DFT results

With r²SCAN with HSE06 band edges, we obtain for Si substituting for P (SiP) in lithium phosphide (Li3P7) (No. 19) (4a site at (0.03, 0.94, 0.57)) (remark: further charges may be stable) a number of unpaired electrons in the 0 charge state of 1 and a number of unpaired electrons in the -1 charge state of 0.00. With r²SCAN, we obtain for the (100) surface plane of erbium iridium silicide (ErIrSi) (No. 62) (outermost layer 2 Er, subsurface Ir) a work function Φ of 3.28 eV. Calculations on the (010) surface plane of magnesium gallium fluoride (MgGaF5) (No. 20) (outermost layer half a plane of F, subsurface Ga, from the bulk band edges) with HSE yield an E_vac − E_VBM of 13.52 eV. With r²SCAN with HSE06 band edges, we obtain for C substituting for O (CO) in barium titanium oxide (Ba3Ti2O7) (No. 42) (site multiplicity 16, Wyckoff letter e, coordinates 0.24 0.09 0.27) a number of unpaired electrons in the +4 charge state of 0.00, a number of unpaired electrons in the 0 charge state of 0.00, a number of unpaired electrons in the -1 charge state of 1 and a number of unpaired electrons in the -2 charge state of 0.00. With r²SCAN, we obtain for the (100) surface of La4As2O3S6 (Iba2) (ending in AsS over S, S and La, from the bulk band edges) an electron affinity (EA) of 4.49 eV. Calculations on the Se–vacancy complex (SeP–VP) in ZB InP with HSE yield a binding energy of the complex (p-type limit, E_F = E_v, energy released on pairing) of -0.65 eV and a binding energy of the complex (E_F = E_v + E_g/2, energy released on pairing) of -0.08 eV. With r²SCAN with HSE06 band edges, we obtain for F substituting for O (FO) in Sn(SeO3)2 (No. 14) (4e position (0.28, 0.16, 0.2), grown under conditions most conducive to this defect) an E_form at the VBM (q = +1) of -1.58 eV, an E_form at the VBM (q = 0) of 0.89 eV and an E_form at the VBM (q = -1) of 4.56 eV. With r²SCAN with HSE06 band edges, we obtain for an O vacancy (VO) in Na3Ag3W2O6F6 (No. 148) (remark: further charges may be stable) an E(0/2+) - E_VBM of 1.30 eV, an E_CBM - E(0/2+) of 2.72 eV, an acceptor ionization energy (-/0) of 2.73 eV, an E_CBM - E(-/0) of 1.29 eV, an E(2-/-) - E_VBM of 3.88 eV and an E_CBM - E(2-/-) of 0.14 eV. Calculations on the (10-2) surface plane of Yb-Cu-Ga compound YbCuGa3 (No. 12) (outermost layer YbCuGa3, subsurface YbCuGa3) with r²SCAN yield a directionally averaged tensile surface stress of 1.6 N/m. With r²SCAN+rVV10, we obtain for AgBSe2 (No. 2) an exfoliation energy per unit area of 12.6 meV/Å², an energy of exfoliation of 50 meV per atom, an exfoliation energy from a more stable stacking of 14.8 meV/Å² and a monolayer E_vac − E_VBM of 5.82 eV. Calculations on In substituting for Cd (InCd) in silver cadmium oxide (Ag2CdO4) (No. 88) (in equilibrium with the host's decomposition products) with r²SCAN with HSE06 band edges (remark: further charges may be stable) yield an E_form at the VBM (q = +1) of -1.23 eV. Calculations on the (010) surface plane of BeGeAsP (No. 9) (outermost layer GeAs, subsurface BeP) with r²SCAN yield an outward relaxation of surface Ge atoms relative to the slab center of -0.40 Å and an outward relaxation of surface As atoms relative to the slab center of 0.11 Å. With r²SCAN with HSE06 band edges, we obtain for antisite S on the B sublattice (SB) in NaBS2 (No. 167) (at the chemical potential limit most favorable to the defect) an E_form (E_F at midgap) of 1.20 eV. Calculations on C substituting for O (CO) in calcite-type InBO3 with HSE (remark: further charges may be stable) yield an acceptor ionization energy (-/0) of 3.29 eV and an E_CBM - E(-/0) of 1.41 eV. Calculations on a Cu vacancy (VCu) in Y3CuGeSe7 (No. 173) (at the chemical potential limit most favorable to the defect) with r²SCAN with HSE06 band edges yield an E_form (E_F at midgap) of 0.41 eV. With r²SCAN, we obtain for a neutral Mg vacancy (VMg) in Sr3MgGeN4 (No. 52) (in the magnesium-rich limit) an energy of formation of 5.29 eV. Calculations on the (011) surface plane of Ag(AsF6)F (No. 62) (outermost layer F, subsurface F, from the bulk band edges) with HSE yield an electron affinity (EA) of 8.08 eV. Calculations on the (20-1) surface of TeSe5 (C2) (ending in half a plane of Te over Se, from the bulk band edges) with r²SCAN+rVV10 yield an electron affinity (EA) of 4.14 eV. With r²SCAN, we obtain for the Nb–H complex (Nb_{Ti}–H_{i}) in rutile (TiO2) (remark: sensitive to the host's soft mode) a binding energy of the complex (Nb_{Ti}• + H_{i}• -> (Nb_{Ti}–H_{i})••, energy released on pairing) of -0.01 eV. Calculations on S migration by the interstitial mechanism in SiC (3C, charge 0) with CCSD(T) embedded in RPA+ (remark: r2SCAN's barrier changed by +0.32 eV from the smaller supercell to the larger, so it may not be converged in the cell's size; The region's orbitals weren't clearly set apart from the rest in both structures, so the two regions may not be alike; this method missed its lab check) yield a migration energy for three-dimensional diffusion of 1.33 eV. Calculations on Ba substituting for Rb (BaRb) in Cs2RbGe2Br7 (No. 12) with DD-RSH-CAM yield an E(0/+) - E_VBM of 2.35 eV and a donor ionization energy (0/+) of 0.00 eV. With r²SCAN, we obtain for the (110) surface of Ca2HfS4 (Cmmm) (ending in half a plane of Ca over S, from the bulk band edges) an E_vac − E_VBM of 3.49 eV. With r²SCAN with HSE06 band edges, we obtain for K on Ba's site in BaSnF6 (R-3) (remark: further charges may be stable) a PL band width W(300 K) for electron capture by the 0 state of 1.00 eV. With r²SCAN with HSE06 band edges, we obtain for a Ba vacancy (VBa) in Ba2NH (No. 166) an E(0/4+) - E_VBM of 0.64 eV, an E_CBM - E(0/4+) of 1.34 eV, an E(2-/0) - E_VBM of 1.62 eV and an E_CBM - E(2-/0) of 0.36 eV.